formula	space group	system	functional	result
Ag3CuO2	R-3m	-	HLE17	theoretical widest band gap in the vicinity of the Fermi level 0.565 eV; theoretical electronic gap between occupied and empty levels 0.565 eV
Zr3PtPd2Al3	P-62m	(10-10) surface, 11.9 Å film	r²SCAN	density of states N(E) averaged over approximately EF ± 0.2 eV 0.623 states/eV per atom
Hf4Te3SeH4I4	R3m	-	SCAN+rVV10	reciprocal of the direction-averaged inverse hole effective mass 0.626 m_e
CeS2	P4/nmm, No. 129	(100) facet, 8.0 Å film	r²SCAN	surface energy 0.30 J/m²